Task: estimate the DFT-r2SCAN result for ScRh4Si2 (Pnma).
Answer: nearest-neighbour bond length d(Rh–Si) 2.30 Å and nearest-neighbour bond length d(Sc–Rh) 2.66 Å